Simulation summary

(1̄11)-oriented monoclinic ZrO₂ after surface hydroxylation (4.5 × 10¹⁴ OH/cm² in bridging sites), C atom (bonded to 2 H, C and Ru) of intact adsorbed RuCpEt(CO)2, coverage 0.75 per nm² by r2SCAN ΔSCF on r2SCAN+rVV10 geometries (remark: its lab check passed, but had no case like this) → C 1s core-level binding energy (CLBE, from the surface's pre-adsorption vacuum level, aligned to one measured peak) 289.30 eV
am-Al₂O₃ with a surface OH concentration of 7.2 per nm², C atom (in a molecule with no bond to the surface; bonded to 2 H and 2 C; one of 2 alike) of intact adsorbed tricarbonyl(1,3-cyclohexadiene)ruthenium, coverage 0.90 per nm² by PBEsol ΔSCF on r2SCAN+rVV10 geometries (remark: its lab check passed, but had no case like this; one small patch, and a learned potential made the glass; the surface is metastable, as it has a lower form) → C 1s core-level binding energy (CLBE, from the surface's pre-adsorption vacuum level, aligned to one measured peak) 289.95 eV
bare Pt(111) surface, C atom (in C5O5W; bonded to O and W, and to Pt of the surface; one of 3 alike) of the adsorbed product of the step W(CO)6 → W(CO)5* + CO*, coverage 0.94 per nm² by PBEsol ΔSCF on r2SCAN+rVV10 geometries (remark: its lab check passed, but had no case like this; the program warned about the relaxation's electronic state; the product may have lower forms) → BE(C 1s) relative to the Fermi edge with single-line experimental calibration 285.53 eV
clean β-Si₃N₄(0001) surface, C atom (bonded to 3 H and C; 3.5 Å above the adsorbate-free surface's top heavy atom; one of 3 alike) of intact adsorbed Si(OEt)4, coverage 0.67 per nm² by r2SCAN ΔSCF on r2SCAN+rVV10 geometries (remark: its lab check passed, but had no case like this; the surface is metastable, as it has a lower form; partly dissociated, with a bond stretched by over 18%) → C 1s core-level binding energy (CLBE, from the surface's pre-adsorption vacuum level, aligned to one measured peak) 290.81 eV